Calculated properties

r2SCAN gives orthorhombic Y$_6$RuCu$_5$ (Cmmm, No. 65) (remark: metallic, and in good metals electrons carry most of the heat) a K/μ of 2.18, a speed of sound (longitudinal) of 4.49 km s⁻¹, a transverse sound velocity of 2.39 km s⁻¹, an average acoustic velocity of 2.67 km s⁻¹, a Debye temperature of 291 K and a theoretical minimum κ$_L$ of 0.69 W/m-K.

r2SCAN predicts that rhombohedral Y$_8$NSe$_3$S$_3$ (R-3m, No. 166) (remark: metallic, and in good metals electrons carry most of the heat) has a K/μ of 1.56, a speed of sound (longitudinal) of 5.52 km s⁻¹, a transverse sound velocity of 3.24 km s⁻¹, an average acoustic velocity of 3.59 km s⁻¹, a Debye temperature of 376 K and a theoretical minimum κ$_L$ of 0.83 W/m-K.

r2SCAN predicts that hexagonal HoZnIn (P6$_3$/mmc, No. 194) (remark: metallic, and in good metals electrons carry most of the heat) has a K/μ of 1.45, a speed of sound (longitudinal) of 4.04 km s⁻¹, a transverse sound velocity of 2.42 km s⁻¹, an average acoustic velocity of 2.68 km s⁻¹, a Debye temperature of 284 K and a theoretical minimum κ$_L$ of 0.63 W/m-K.

r²SCAN+rVV10 gives monoclinic La$_6$As$_2$PTe$_3$ (C2/m, No. 12) (remark: metallic, and in good metals electrons carry most of the heat) a K/μ of 1.79, a speed of sound (longitudinal) of 4.33 km s⁻¹, a transverse sound velocity of 2.45 km s⁻¹, an average acoustic velocity of 2.72 km s⁻¹, a Debye temperature of 258 K and a theoretical minimum κ$_L$ of 0.52 W/m-K.

r²SCAN+U gives YMnO3 (P21/m) a K/μ of 1.76, a speed of sound (longitudinal) of 6.64 km s⁻¹, a transverse sound velocity of 3.78 km s⁻¹, an average acoustic velocity of 4.20 km s⁻¹, a Debye temperature of 536 K and a theoretical minimum κ$_L$ of 1.5 W/m-K.

r²SCAN+rVV10 predicts that C14H9BrN2 (P21) has a K/μ of 2.23, a speed of sound (longitudinal) of 3.44 km s⁻¹, a transverse sound velocity of 1.82 km s⁻¹, an average acoustic velocity of 2.04 km s⁻¹, a Debye temperature of 278 K and a theoretical minimum κ$_L$ of 0.83 W/m-K.

r2SCAN gives orthorhombic HfCuSi (Pnma, No. 62) (remark: metallic, and in good metals electrons carry most of the heat) a K/μ of 1.75, a speed of sound (longitudinal) of 5.40 km s⁻¹, a transverse sound velocity of 3.08 km s⁻¹, an average acoustic velocity of 3.42 km s⁻¹, a Debye temperature of 413 K and a theoretical minimum κ$_L$ of 1.1 W/m-K.

r²SCAN+rVV10 gives Tl4HgBr6 (P4/mnc) a K/μ of 2.14, a speed of sound (longitudinal) of 2.23 km s⁻¹, a transverse sound velocity of 1.20 km s⁻¹, an average acoustic velocity of 1.34 km s⁻¹, a Debye temperature of 127 K and a theoretical minimum κ$_L$ of 0.26 W/m-K.